First-principles data

compound; space group; functional; result
Bi₂NiO₆; P4₂/mnm; r2SCAN+U; bulk modulus 154 GPa
InAsSe; Pnma; r2SCAN+rVV10; energy of formation -0.41 eV/atom